First-principles data

With SevenNet-0 (machine-learned potential), we obtain for rhombohedral ordered Zr0.5Ti0.5N in R-3m, #166 ((0001) in-plane biaxial strain of -3.6%, no out-of-plane cell relaxation) a strain energy per atom of 53.27 meV per atom and a mean biaxial stress (tension positive) of -23.33 GPa.

Calculations on cubic indium nitride (-1% uniaxial strain parallel to [111]) with GFN1-xTB (tight binding) yield a strain energy per atom of 0.498 meV per atom and a σ (uniaxial, tension positive) of -0.927 GPa.

With PBE, we obtain for BaCaTi2O6 in P4/mmm (+1% uniaxial strain along [001]) a strain energy per atom of 0.942 meV per atom and a σ (uniaxial, tension positive) of 2.416 GPa.

Calculations on a 2D form of molybdenum dioxide (in-plane strain: +2%, biaxial) with RPBE yield a strain energy per atom of 16.41 meV per atom and a mean in-plane 2D stress (positive = tensile) of 5.574 N/m.

Calculations on trigonal ordered Cd0.5Hg0.5S0.5Te0.5 in P3m1, #156 ((0001)-plane biaxial strain: -1%) with Stillinger-Weber (force field) yield a strain energy per atom of 1.644 meV per atom and a mean biaxial stress (tension positive) of -0.901 GPa.

Calculations on trigonal Al3NPAs in P3m1, #156 ((0001)-plane biaxial strain: -0.8%) with CHGNet 0.3.0+D3(BJ) (machine-learned potential) (remark: doubtful: it relaxed to a cell whose proportions differ from the given one's by over 8%) yield a strain energy per atom of 0.258 meV per atom and a mean biaxial stress (tension positive) of -0.373 GPa.

With PBE, we obtain for HfZr2TiO8 in P-42m (-0.75% biaxial strain in the (001) plane) a strain energy per atom of 1.680 meV per atom and a mean biaxial stress (tension positive) of -2.951 GPa.

Calculations on trigonal ordered Hf0.5Zr0.5SSe in P-3m1, #164 ((0001)-plane biaxial strain: +2%) with PBE+D3(BJ) yield a strain energy per atom of 8.081 meV per atom and a mean biaxial stress (tension positive) of 2.796 GPa.

With Tersoff (force field), we obtain for hexagonal-diamond Ge in P63/mmc (-3% biaxial strain in the (0001) plane) a strain energy per atom of 24.79 meV per atom and a mean biaxial stress (tension positive) of -6.107 GPa.

With EAM (force field), we obtain for monoclinic Ni2Cu3 in C2/m, #12 ((001) in-plane biaxial strain of +2.4%, no out-of-plane cell relaxation) a strain energy per atom of 13.48 meV per atom and a mean biaxial stress (tension positive) of 7.326 GPa.

With PET-OMat-S (machine-learned potential), we obtain for a sheet of ZnBi2Te4 (+3.6% biaxial strain in its plane) a strain energy per atom of 17.48 meV per atom and a mean in-plane 2D stress (positive = tensile) of 3.098 N/m.

With PET-OMAD-S (machine-learned potential), we obtain for rhombohedral Zn2AsBr in R3m, #160 (uniaxial ε_[11-20] = +2.25%, ε_⊥ = 0) a strain energy per atom of 3.454 meV per atom and a σ (uniaxial, tension positive) of 1.879 GPa.

With PBEsol, we obtain for orthorhombic Fe3Co6InAl2 in Immm, #71 ((001)-plane biaxial strain: -3.6%) (remark: doubtful) a strain energy per atom of 43.45 meV per atom.

Calculations on Cu2H2OS in Pm (+1.6% biaxial strain in the (001) plane, other dimensions held) with PBE yield a strain energy per atom of 1.755 meV per atom and a mean biaxial stress (tension positive) of 1.746 GPa.

Calculations on graphite (carbon) in P63/mmc, #194 ((0001)-plane biaxial strain: +1%) with rVV10 yield a strain energy per atom of 6.556 meV per atom and a mean biaxial stress (tension positive) of 11.59 GPa.

With MACE-MPA-0 (machine-learned potential), we obtain for cubic MoCo2 in Fd-3m, #227 (+0.75% uniaxial strain parallel to [001]) a strain energy per atom of 0.473 meV per atom and a σ (uniaxial, tension positive) of 1.682 GPa.

With PET-OMat-S (machine-learned potential), we obtain for ScRu2 in P63/mmc (+0.75% biaxial strain in the (10-10) plane) a strain energy per atom of 1.227 meV per atom and a mean biaxial stress (tension positive) of 1.564 GPa.

With GFN1-xTB (tight binding), we obtain for trigonal InGa2N3 in P3m1, #156 (+2.4% uniaxial strain parallel to [1-100]) a strain energy per atom of 2.933 meV per atom and a σ (uniaxial, tension positive) of 2.730 GPa.

With PET-OMat-S (machine-learned potential), we obtain for trigonal Ba2TiVS6 in P-3m1, #164 ((0001)-plane biaxial strain: +2.25%) a strain energy per atom of 6.913 meV per atom and a mean biaxial stress (tension positive) of 2.068 GPa.

Calculations on tetragonal NbZrCN in P4/mmm, #123 (uniaxial ε_[100] = -1.5%, ε_⊥ = 0) with MACE-MPA-0 (machine-learned potential) yield a strain energy per atom of 4.367 meV per atom and a σ (uniaxial, tension positive) of -8.079 GPa.

Calculations on monoclinic GaAl5N3P3 in Cm, #8 ((001)-plane biaxial strain: +0.5%) with MACE-MPA-0 (machine-learned potential) yield a strain energy per atom of 0.351 meV per atom and a mean biaxial stress (tension positive) of 0.742 GPa.

Calculations on orthorhombic ordered Ge0.8Si0.2 in Imma, #74 ((010) in-plane biaxial strain of -3%, no out-of-plane cell relaxation) with SevenNet-l3i5 (machine-learned potential) yield a strain energy per atom of 23.10 meV per atom and a mean biaxial stress (tension positive) of -5.795 GPa.

Calculations on NaNbS2 in P63/mmc (+1.5% biaxial strain in the (10-10) plane) with PET-OMAD-S (machine-learned potential) yield a strain energy per atom of 3.505 meV per atom and a mean biaxial stress (tension positive) of 2.068 GPa.

With MACE-MPA-0 (machine-learned potential), we obtain for tetragonal Pt4AgCuIn2 in P4/mmm, #123 (-4.5% uniaxial strain parallel to [110]) a strain energy per atom of 20.96 meV per atom and a σ (uniaxial, tension positive) of -9.886 GPa.

Calculations on orthorhombic In3Sn2 in Fmmm, #69 ((001)-plane biaxial strain: +2.4%) with PBEsol (remark: doubtful) yield a strain energy per atom of 2.949 meV per atom.

Calculations on trigonal Ru2RhPt in P3m1, #156 (uniaxial ε_[1-100] = -3.6%, ε_⊥ = 0) with SevenNet-0 (machine-learned potential) yield a strain energy per atom of 21.52 meV per atom and a σ (uniaxial, tension positive) of -13.65 GPa.

With PBE+D3(BJ), we obtain for rhombohedral Bi2Te2S in R-3m, #166 ((0001)-plane biaxial strain: +1.2%) a strain energy per atom of 1.974 meV per atom and a mean biaxial stress (tension positive) of 0.848 GPa.

With EAM (force field), we obtain for tetragonal PtNiCu6 in P4/mmm, #123 ((001) in-plane biaxial strain of +4.5%, no out-of-plane cell relaxation) a strain energy per atom of 34.24 meV per atom and a mean biaxial stress (tension positive) of 8.603 GPa.

Calculations on Ga4TeSe2S in Cm (+2.4% biaxial strain in the (001) plane) with LDA yield a strain energy per atom of 6.829 meV per atom and a mean biaxial stress (tension positive) of 2.109 GPa.

With EAM (force field), we obtain for PtNiCu3 in R3m (+1% biaxial strain in the (0001) plane) a strain energy per atom of 1.871 meV per atom and a mean biaxial stress (tension positive) of 2.379 GPa.

With PET-OMat-S+D3(BJ) (machine-learned potential), we obtain for rhombohedral Hf2IrAgSn2 in R3m, #160 (+0.8% uniaxial strain parallel to [1-100]) a strain energy per atom of 0.595 meV per atom and a σ (uniaxial, tension positive) of 1.119 GPa.

Calculations on hexagonal LiRh in P-6m2, #187 ((0001)-plane biaxial strain: -3%) with SevenNet-l3i5 (machine-learned potential) yield a strain energy per atom of 33.91 meV per atom and a mean biaxial stress (tension positive) of -14.76 GPa.